First-principles data

According to BLYP+D3(BJ), Cd₆S₅Se (space group No. 160) has an electron effective mass of 0.11 m_e.
At the r2SCAN+rVV10 level, ordered SrZr₀.₅Hf₀.₅O₃ (space group No. 225) (on the lattice of Sr2ZrTiO6) shows an electron effective mass of 0.47 m_e.
At the SCAN+rVV10 level, K₂Ba₂SbBi (space group No. 99) shows an electron effective mass of 0.25 m_e.
At the r2SCAN level, BiInNa₂I₆ (space group No. 146) (+1% biaxial strain in the (0001) plane) (remark: doubtful: the result may have an error that comes from the set-up or the analysis) shows an electron effective mass of 0.66 m_e.
According to vdW-DF-cx, ZnHfN2 (space group I41/amd) has an electron effective mass of 0.37 m_e.
According to r2SCAN, Lu2SSe2 (space group Immm) (+2% uniaxial strain along [001]) has an electron effective mass of 0.40 m_e.
According to HSE06, SnMgSeTe (space group No. 186) (on the lattice of CdSnSeTe) has an electron effective mass of 0.36 m_e.
At the PBEsol level, CuAuK₄AsP (space group No. 8) (at 3 GPa) shows an electron effective mass of 0.28 m_e.
According to PBEsol+D3, ordered Ga₀.₃₇₅Al₀.₆₂₅P₀.₁₂₅As₀.₈₇₅ (space group No. 160) (at 4.5 GPa) has an electron effective mass of 0.33 m_e.
According to LDA, C₇H₈S (space group No. 4) (at 2 GPa) has an electron effective mass of 1.37 m_e.
According to PBEsol, GeO₂ (space group No. 12) (+1% uniaxial strain along [001], other dimensions held) has an electron effective mass of 0.53 m_e.
According to r2SCAN-L, RbB₃S₅ (space group No. 1) (on the lattice of KB3S5) has an electron effective mass of 1.14 m_e.
At the PBEsol level, Ga₂In₂GeO₈ (space group No. 12) (-3% biaxial strain in the (001) plane, other dimensions held) shows an electron effective mass of 0.26 m_e.
According to rev-vdW-DF2, PF₃ (space group No. 40) (at 8 GPa) has an electron effective mass of 2.08 m_e.
According to mBJ, In₄SiO₈ (space group No. 12) (on the lattice of Y4SiO8) has an electron effective mass of 0.34 m_e.
According to HSE06, brannerite-type ZnV2O6 (space group C2/m) (+2% uniaxial strain along [001], other dimensions held) has an electron effective mass of 1.59 m_e.